Calculated properties

Crystal  Symmetry  Case  Theory  Remark  Result
gas-phase silyl group transfer between WOF4 and SiHCl3 producing WO(SiCl3)F3 and HF  -  -  ωB97X-D3(BJ)  -  ΔS_rxn at 298 K and 1 bar -8.1 J/(mol K); reaction zero-point energy change ΔE_ZPE -3.0 kJ/mol
SiH3SiH2SiH2–H bond-breaking step Si3H8* → SiH3SiH2SiH2* + H* on Si-terminated NbSi2(10-12) with 3.9 N(CH3)2 nm⁻² preadsorbed  -  1.53 nm² of surface per periodic cell  r²SCAN+rVV10//rev-vdW-DF2  the same calculation in rev-vdW-DF2 missed its lab check on clean surfaces' barriers; the surface itself rearranges; the layer rearranges into a higher form than its reference, and a lower one may exist; any barrier to entering the layer is left out; the top lies below the separated reactants or products  transition-state level on the energy profile, with the gas-phase reactant as zero -0.52 eV
amorphous ternary oxide containing gallium and zinc in a mole ratio of 5 to 1  -  O atom (bonded to 2 Ga and 1 Zn; 2.98 Å from the defect) at an O vacancy holding one H (charge +1; as H on metal; the missing O was bonded to 3 Ga; nearest metals Ga at 1.8 Å, Ga at 2.3 Å, Ga at 3.1 Å, Zn at 3.1 Å and Ga at 3.5 Å)  r2SCAN  such values missed their lab check; a learned potential made the glass  oxygen-17 quadrupolar coupling C_Q 5.90 MHz; asymmetry parameter of the nuclear quadrupole interaction 0.38
InGaZnO4 (amorphous)  -  O atom (bonded to 1 In, 2 Ga and 1 Zn; 3.36 Å from the defect) at an O vacancy with one H 2.3 Å away (charge +1; as H on metal; the missing O was bonded to 1 In, 1 Ga and 2 Zn; the metals nearest to the vacant site are Ga at 2.0 Å, Zn at 2.2 Å, Zn at 2.4 Å, In at 3.0 Å and Ga at 3.1 Å)  LAK on r²SCAN geometries  such values missed their lab check; a learned potential made the glass; the sign means little, as η is near 1  oxygen-17 quadrupolar coupling C_Q 1.82 MHz
zinc blende ZnO co-doped with 16.7% Na and 16.7% In on the cation sites  -  fully relaxed, single Zn32Na8In8O48 SQS  PBEsol  not checked against measurements  relative energy (wurtzite phase = 0) 5.3 meV per formula unit
cubic yttrium oxide  -  N replacing O, charge +2, C1 symmetry, local vibrational mode: the only one, mainly a stretch of O-N  r2SCAN  its lab check passed, but had no case like this  vibrational frequency in the harmonic approximation 1015 cm-1; ν̃_harm (¹⁴N → ¹⁵N at the defect's N) 996 cm-1; harmonic wavenumber after ¹⁶O → ¹⁸O isotopic substitution of one oxygen atom 1.39 Å from the defect's nitrogen 989 cm-1
adsorbate-free Pt (111) facet  -  Si atom (in Cl3Si; bonded to 3 Cl, and to Pt of the surface) of reacted Si2Cl6 (split into Cl3Si (on Pt), Cl2Si (on Pt) and Cl (on Pt)), surface concentration Γ = 0.94 nm⁻²  PBEsol ΔSCF on r²SCAN+rVV10 geometries  its lab check passed, but had no case like this; other products may be lower  BE(Si 2p3/2) relative to the Fermi edge with single-line experimental calibration 101.39 eV
amorphous ternary oxide containing gallium and zinc in a mole ratio of 1 to 5  -  O atom (bonded to 4 Zn at 1.92 to 2.12 Å), quenched, defect-free, sample ID 4  HSE06 on r²SCAN geometries  such values missed their lab check; a learned potential made the glass  oxygen-17 quadrupolar coupling C_Q 1.55 MHz
V–O bond cleavage in VO(OH)2-OVO(OH)2 (a cluster model of V2O5) by F⁻ in aqueous solution  -  3 extra explicit H2O, [etchant] = 1 M, incoming ligand coordinates to the metal first  LC-ωPBE-D3(BJ)/SMD//B3LYP-D4  this method missed its lab check; the vibrations don't confirm a saddle; the metal has fewer neighbors than in many solids, so may react far more easily than its film; the metal may hold too few waters; ωB97M-V's barriers on metals are below measured ones; forms with a further bridge, which can be much lower, were left out  base-10 logarithm of the per-bond Eyring rate in s⁻¹ at 25 °C and an etchant concentration of 1 mol L⁻¹ 5.7
hexagonal lanthanum oxide  P-3m1  Fe replacing La, spin-polarized, total moment 6 μB at charge state +1 and 5 μB at charge state 0  r2SCAN  the spin is unsure; from an extrapolated curve; such values missed their lab check  relaxation energy in charge state +1, from the equilibrium geometry of charge state 0 0.71 eV; Huang–Rhys factor for lattice relaxation after the charge-state change 0 → +1, evaluated in charge state +1 28
a-SiO2 (4.1 OH/nm²)  -  those unreacted O-H bonds that were held in place (3 per cell) around the step O-H* + O-SiCl3* → (O)2SiCl2* + HCl (earlier: SiCl4 binds at O-H and loses Cl as HCl), cell covering 1.5 square nanometres  finite-field PBEsol  not checked against measurements; one small patch, and a learned potential made the glass; the product may have lower forms; each bond is taken as a local mode  total IR int. of their str. modes (after step, out-of-plane E-field) 99 km/mol
gallium phosphide  -  pair made of a vacant Ga site and S replacing P, charge -2, atom: P with 3 Ga at 2.31 to 2.32 Å, 2.1 Å from the defect  HSE06 ΔSCF on r²SCAN geometries  such values missed their lab check, which had only other elements; one k-point can split like atoms by about 0.3 eV  P 2p core-level binding energy shift from the defect-free crystal -1.43 eV